With DFT-r2SCAN, we obtain for an O atom (bonded to 1 Ga and 3 Zn; to 1 Ga and 2 Zn without the defect; 2.44 Å from the defect) at an O vacancy holding one H (charge +1; as H on metal; the missing O was bonded to 2 Ga and 1 Zn; nearest metals Zn at 2.0 Å, Ga at 2.5 Å, Ga at 3.3 Å, In at 3.6 Å and In at 3.7 Å) in low-density a-InGaZnO4 model with ρ = 4.75 g·cm⁻³ (remark: not checked against measurements; a learned potential made the glass; includes a lasting rearrangement of the glass; without the cell's charged background, about 0.2 eV higher per unit of positive charge; with the core hole its sign may differ) an initial-state O 1s binding-energy shift (relative to its element's mean in the defect-free film) of 0.28 eV and an initial-state O 1s binding-energy shift (relative to the same atom without the defect) of 0.54 eV.